1. PtAuSb2 (space group P-3m1, no. 164): PET-OMat-S (machine-learned potential) GH 22.64 GPa, modulus of elasticity (Hill average) 62.66 GPa, C11 121.5 GPa, C12 74.32 GPa, C13 62.34 GPa, C33 172.5 GPa
2. ordered CuAl0.5Ga0.5S0.5Se1.5 (space group P1, no. 1): PET-MAD-S 1.6 (machine-learned potential) GH 29.81 GPa, modulus of elasticity (Hill average) 78.05 GPa, Poisson's ratio (Hill) 0.309, speed of sound (longitudinal, polycrystalline) 4.690 km s⁻¹, S-wave velocity of the polycrystalline material 2.466 km s⁻¹, Debye temperature ΘD from the average sound velocity 298.2 K
3. TiPdNi4 (space group F-43m, no. 216): PET-OMat-S (machine-learned potential) GH 91.39 GPa, modulus of elasticity (Hill average) 236.0 GPa, C11 297.8 GPa, C12 133.8 GPa, C44 98.28 GPa, Poisson's ratio (Hill) 0.291
4. Ba6Tc2N6O (space group R-3, no. 148): DFT-PBEsol GH 28.03 GPa, modulus of elasticity (Hill average) 72.15 GPa, C11 115.5 GPa, C12 42.00 GPa, C13 31.85 GPa, C33 78.40 GPa
5. Ag2HgSnS2Se2 (space group C2): PET-OMat-S (machine-learned potential) GH 14.24 GPa, modulus of elasticity (Hill average) 38.64 GPa, Γ-point frequency of the computational cell's topmost phonon branch 298.4 cm-1, E − E(Fmm2 ordering) 0.157 meV atom⁻¹, Poisson's ratio (Hill) 0.357, speed of sound (longitudinal, polycrystalline) 3.325 km s⁻¹
6. SrCuO2 (space group Cmmm, no. 65): SevenNet-l3i5 (machine-learned potential) GH 38.66 GPa, modulus of elasticity (Hill average) 102.5 GPa, Poisson's ratio (Hill) 0.325, speed of sound (longitudinal, polycrystalline) 5.192 km s⁻¹, S-wave velocity of the polycrystalline material 2.643 km s⁻¹, Debye temperature ΘD from the average sound velocity 368.1 K
7. ordered BeSnP1.5As0.5 (space group C2, no. 5): PET-OMAD-S (machine-learned potential) GH 43.28 GPa, modulus of elasticity (Hill average) 108.1 GPa, Poisson's ratio (Hill) 0.248, speed of sound (longitudinal, polycrystalline) 5.435 km s⁻¹, S-wave velocity of the polycrystalline material 3.144 km s⁻¹, Debye temperature ΘD from the average sound velocity 382.4 K
8. Ti2Fe2RhPdAl2 (space group P-4m2, no. 115): PET-OMat-S (machine-learned potential) GH 82.55 GPa, modulus of elasticity (Hill average) 215.0 GPa, C11 298.3 GPa, C12 104.6 GPa, C13 141.0 GPa, C33 259.7 GPa